Q: What does DFT (LDA) give for intermetallic Hf3Al [Pm-3n, No. 223]?
A: The average DOS within approximately ±0.2 eV of the Fermi level is 0.985 states/eV per atom.

Task: estimate the optB88-vdW result for Rh3Ag2Cu2 [I4mm].
Answer: volume 14.5 A^3/atom